compound; symmetry; system; experiment; theory; remark; result
orthorhombic Ti3Nb2VGeSi2; #38; -; -; HSE; -; density of states within about 0.2 eV of the Fermi energy 0.491 states/eV per atom
rock-salt TaC; Fm-3m; -1.2% biaxial strain in the (111) plane; -; HSE12; -; "density of states within about 0.2 eV of the Fermi energy 0.234 states/eV per atom; average vF 12.67 10⁵ m/s; strain energy Es 7.041 meV atom⁻¹; average in-plane stress (tensile positive) -8.803 GPa"
monoclinic Cd5S2Se2Te; #12; -; -; GGA-PBEsol; -; density of states within about 0.2 eV of the Fermi energy 0.134 states/eV per atom
orthorhombic Mn2Te; #63; -; -; rVV10; "not the ground state; doubtful"; "density of states within about 0.2 eV of the Fermi energy 0.706 states/eV per atom; spin polarisation in the vicinity of the Fermi level 17.48 %; maximum site-projected spin moment 2.907 Bohr magnetons"
trigonal SrHg5Bi4; #164; -; -; HSE; -; density of states within about 0.2 eV of the Fermi energy 0.275 states/eV per atom
orthorhombic Mo5Co; #65; -; -; OFR2; -; "density of states within about 0.2 eV of the Fermi energy 0.856 states/eV per atom; spin polarisation in the vicinity of the Fermi level 0.89 %; maximum site-projected spin moment 1.576 Bohr magnetons"
CuAl2-type AgIn2; -; -; -; HISS; -; density of states within about 0.2 eV of the Fermi energy 0.307 states/eV per atom
cubic Mn3Ga; Fm-3m; +3% biaxial strain in the (111) plane; unstrained Mn3Ga (D0_22, I4/mmm): ordered moment = 3.29 μB (for Mn, 2b site, total magnitude, tilted 21 deg from c-axis, neutron diffraction), magnetic anisotropy constant = 1 MJ/m³ (298 K); GGA-PBEsol; -; "density of states within about 0.2 eV of the Fermi energy 1.035 states/eV per atom; average vF 1.533 10⁵ m/s; maximum site-projected spin moment 2.834 Bohr magnetons; MAE (positive for easy axis) -0.014 meV atom⁻¹; magnetocrystalline anisotropy constant K (K > 0 for an easy axis) -0.180 MJ/m³; element-resolved orbital moment for the most magnetic element 0.023 Bohr magnetons"
orthorhombic YZnGa; #44; -; -; HSE; -; density of states within about 0.2 eV of the Fermi energy 0.456 states/eV per atom
hexagonal SrMgGe4; #191; -; -; vdW-DF-cx; doubtful; density of states within about 0.2 eV of the Fermi energy 0.397 states/eV per atom
monoclinic TiPd2Ag4; #12; pressure: 5 GPa; -; r²SCAN; -; density of states within about 0.2 eV of the Fermi energy 0.441 states/eV per atom
Mo3Se4Te2; Cm; at 4.5 GPa; -; vdW-DF2; -; density of states within about 0.2 eV of the Fermi energy 0.596 states/eV per atom